Calculated properties

- CuNb2O6 [P-1, #2]: HSE (remark: not the ground state) ΔEf -2.29 eV per atom
- Ga5AlN6 [P3m1, #156]: PET-OMAD-S (machine-learned potential) ΔEf -0.75 eV per atom